tetragonal (P42/nmc) Hf0.5Zr0.5O2 with Si on 12.5% of the cation sites, stress-free, one quasi-random Hf14Zr14Si4O64 cell | DFT-r2SCAN (remark: not checked against measurements; the tetragonal cell is distorted, and is tetragonal only on average) | shortest axis of the pseudocubic unit cell 5.018 Å | intermediate edge length of the pseudocubic cell 5.057 Å | longest cell edge in the pseudocubic setting 5.264 Å
amorphous Al2O3 with 7.2 F per nm², surface Al atom (bonded to F and 3 O; 1.6 Å below the adsorbate-free surface's top heavy atom) beside intact adsorbed HCl, coverage 0.90 per nm² | r2SCAN ΔSCF on r2SCAN+rVV10 geometries (remark: its lab check passed, but had no case like this; one small patch, and a learned potential made the glass; the surface is metastable, as it has a lower form; a bond of the surface opens) | Al 2p3/2 CLS relative to the substrate component -0.16 eV | initial-state contribution to the Al 2p3/2 core-level shift relative to the substrate peak -0.62 eV | final-state component of the Al 2p3/2 CLS (referenced to the substrate line) 0.46 eV
supported Al_6 cluster on bare θ-TaN(0001), Ta-terminated, lowest form found, unreacted with the surface | RPBE (remark: the same calculation in r2SCAN+rVV10 missed its lab check; a larger cell may hold a lower, longer shape) | dissociation energy for loss of one atom as an isolated adatom 0.98 eV | dissociation energy into adsorbed 4-atom and 2-atom clusters 1.67 eV
Pd diffusion along the Σ7 (321)[-111] symmetric tilt grain boundary in fcc Au | RPBE (remark: the same calculation in r2SCAN missed its lab check) | activation energy for migration of the Pd–vacancy pair on Au sites along [$\bar{1}$11] 0.57 eV | Pd interstitial(cy) migration barrier along [1$\bar{4}$5] 0.56 eV